Task: estimate the r2SCAN meta-GGA result for the (210) surface of B2 IrAl [Pm-3m].
Answer: vacuum work function 4.6 eV

Task: estimate the DFT (PBE) result for the (010) facet of orthorhombic Th₃Ga₄ [No. 71].
Answer: vacuum work function 2.7 eV

Q: What does r2SCAN+rVV10 give for the (001) facet of tetragonal La₂ThBi₃ [No. 139]?
A: The vacuum work function is 3.2 eV.

Task: estimate the r2SCAN meta-GGA result for the (211) surface of CsCl-type LaIn [Pm-3m].
Answer: vacuum work function 3.0 eV

Task: estimate the DFT (PBE) result for the (0001) facet of trigonal YZrRe₄ [No. 164].
Answer: vacuum work function 2.6 eV

Task: estimate the r2SCAN+rVV10 result for the (001) surface of YZrTe [I4/mmm].
Answer: vacuum work function 2.4 eV

Task: estimate the r2SCAN meta-GGA result for the (110) facet of cubic CaAuPb [No. 216].
Answer: vacuum work function 3.6 eV

Task: estimate the DFT (PBE) result for the (102) facet of tetragonal PtBe [No. 123].
Answer: vacuum work function 4.9 eV